- diamond (carbon), substitutional W atom, charge +1, spin 1/2, about D2d symmetry, nucleus: W with 12 C at 1.86 to 2.60 Å, part of the defect and with the most spin: DD-PBE0 on HSE06 geometries (remark: transition-metal guests' couplings missed their lab check; much of the isotropic part may be the PAW potential's error; the PAW potential made test molecules' isotropic parts too large; the orbital term is left out, and may be large; the isotropic part lacks core polarization) isotropic component of the ¹⁸³W hyperfine interaction -88.4 MHz